When BaCu<sub>2</sub>P<sub>4</sub> [I4/mmm, tetragonal] is calculated with DFT-HSE06, the average DOS within approximately ±0.2 eV of the Fermi level is 0.261 states/eV per atom.

When copper(II) oxide (CuO) [P4<sub>2</sub>/mmc, tetragonal] is calculated with TM, the average DOS within approximately ±0.2 eV of the Fermi level is 0.561 states/eV per atom and the average band velocity magnitude at E<sub>F</sub> is 2.960 10⁵ m/s.

When In<sub>2</sub>GeBi<sub>2</sub> [C2/m, monoclinic] is calculated with DFT-r2SCAN (remark: doubtful), the average DOS within approximately ±0.2 eV of the Fermi level is 0.363 states/eV per atom.

We ran DFT-PBEsol on WV<sub>2</sub>C<sub>2</sub> [R-3m, rhombohedral] and found that its average DOS within approximately ±0.2 eV of the Fermi level is 0.729 states/eV per atom, its arithmetic mean of the Voigt and Reuss shear moduli is 140.0 GPa, its isotropic Young's modulus in the Voigt–Reuss–Hill (VRH) scheme is 357.7 GPa, its C11 is 504.2 GPa, its C12 is 128.7 GPa and its C13 is 175.8 GPa.

When A15 Cr<sub>3</sub>Ge is calculated with PBEsol+SOC, the average DOS within approximately ±0.2 eV of the Fermi level is 0.760 states/eV per atom.

We ran LAK on rock-salt hafnium mononitride [Fm-3m, cubic] and found that its average DOS within approximately ±0.2 eV of the Fermi level is 0.300 states/eV per atom and its average band velocity magnitude at E<sub>F</sub> is 10.99 10⁵ m/s.

When Mo<sub>4</sub>AlSnC<sub>2</sub> [P-6m2, hexagonal] (in the unit cell of Nb<sub>4</sub>AlSnC<sub>2</sub>) is calculated with optB88-vdW, the average DOS within approximately ±0.2 eV of the Fermi level is 0.759 states/eV per atom.

We ran DFT-PBEsol on Cu<sub>3</sub>PTe<sub>4</sub> [P-43m, cubic] and found that its average DOS within approximately ±0.2 eV of the Fermi level is 0.403 states/eV per atom, its arithmetic mean of the Voigt and Reuss shear moduli is 18.55 GPa, its isotropic Young's modulus in the Voigt–Reuss–Hill (VRH) scheme is 50.68 GPa, its C11 is 79.93 GPa, its C12 is 54.33 GPa and its C44 is 23.80 GPa.

When TaMo<sub>2</sub>Pt [Ama2, orthorhombic] is calculated with DFT-HSE06, the average DOS within approximately ±0.2 eV of the Fermi level is 0.672 states/eV per atom.

We ran DFT-HSE06 on CoNiCu<sub>2</sub> [I-4m2, tetragonal] (remark: doubtful: the cells may be in different spin or electronic states, so their differences needn't come from the stated change) and found that its average DOS within approximately ±0.2 eV of the Fermi level is 0.311 states/eV per atom and its spin polarization P close to the Fermi level is -26.73 %.

When CaCu<sub>4</sub>P<sub>2</sub> [R-3m, rhombohedral] (biaxially strained by -0.5% in the (0001) plane) is calculated with HISS, the average DOS within approximately ±0.2 eV of the Fermi level is 0.087 states/eV per atom, the E(ε) − E(0) is 0.580 meV per atom and the mean in-plane normal stress in the tension-positive convention is -1.224 GPa.

When TiRu<sub>3</sub> [Pm-3m, cubic] is calculated with DFT-HSE06, the average DOS within approximately ±0.2 eV of the Fermi level is 0.860 states/eV per atom and the average band velocity magnitude at E<sub>F</sub> is 5.873 10⁵ m/s.

We ran DFT (LDA) on ZrNi<sub>2</sub>Cd<sub>3</sub> [P6/mmm, hexagonal] and found that its average DOS within approximately ±0.2 eV of the Fermi level is 0.762 states/eV per atom.

When CuAl [Pmmm] (on the lattice of PtAl) is calculated with DFT-PBEsol, the average DOS within approximately ±0.2 eV of the Fermi level is 0.380 states/eV per atom.

When BaSnN [P4<sub>2</sub>/mmc, tetragonal] is calculated with DFT-HSE06, the average DOS within approximately ±0.2 eV of the Fermi level is 0.511 states/eV per atom.

We ran DFT (LDA) on Ca<sub>2</sub>YS<sub>3</sub> [P-3m1, trigonal] (+1.5% uniaxial deformation along [0001]) and found that its average DOS within approximately ±0.2 eV of the Fermi level is 0.204 states/eV per atom, its E(ε) − E(0) is 1.483 meV per atom and its axial stress under uniaxial loading (tensile positive) is 1.528 GPa.